First-principles data

[r2SCAN meta-GGA] Co2FeAl (space group Fm-3m), Cd substituting for Al, 1 in 8: substitution energy = 2.92 eV
[HSE06 hybrid DFT] cubic SnTi3 (space group Pm-3m, no. 221), vanadium on the Sn site, 1 of 8 replaced (remark: doubtful: it includes the strain energy of another functional's geometry): substitution energy = 1.26 eV
[r2SCAN meta-GGA] tetragonal NbRbCs2OF5 (space group I4mm, no. 107), Ta on the Nb site, 1 of 4 replaced (remark: doubtful: a missing or small moment may come from starting with too little spin, or none): substitution energy = 0.04 eV
[r2SCAN+SOC] SrAuP (space group P-6m2), Ba substituting for Sr (site 1 of 2), 1 in 12 (remark: doubtful: it includes the strain energy of another functional's geometry): substitution energy = 0.12 eV
[r2SCAN+SOC] tetragonal PdTa (space group P4/nmm, no. 129), Pb on the Ta site, 1 of 16 replaced (remark: doubtful: it includes the strain energy of another functional's geometry): substitution energy = 1.30 eV
[HSE06 hybrid DFT] Ge3P4 (space group P-43m), Si substituting for Ge, 1 in 24 (remark: doubtful: it includes the strain energy of another functional's geometry): substitution energy = -0.37 eV
[MACE-MPA-0 (machine-learned potential)] tetragonal Ga2ZnMgSr (space group I-4m2, no. 119), Ge on the Ga site, 1 of 10 replaced: substitution energy = -0.30 eV
[r2SCAN+rVV10+SOC] triclinic Pb6MgS7 (space group P-1, no. 2), P on the S site (site 4 of 4), 1 of 14 replaced (remark: doubtful: it includes the strain energy of another functional's geometry): substitution energy = 2.21 eV
[HSE06 hybrid DFT] rhombohedral Al4C3, vanadium on the Al site (4-fold site), 1 of 36 replaced: substitution energy = 0.81 eV
[r2SCAN meta-GGA] YIr2Si2 (space group Cmme), Zr substituting for Y, 1 in 6: substitution energy = 0.71 eV
[DFT (PBEsol)] tetragonal GaCoGe (space group P4/nmm, no. 129), Mn on the Co site, 1 of 8 replaced: substitution energy = 0.33 eV
[DFT (PBEsol)] monoclinic Ti2UO6 (space group C2/m, no. 12), Bi on the Ti site, 1 of 8 replaced: substitution energy = 5.87 eV